crystal & symmetry & theory & hole conductivity effective mass (directional harmonic mean) [m0] \\
\hline
tetragonal BiCa$_{4}$ClTe$_{2}$ & I4/mmm, No. 139 & AK13 & 0.825 \\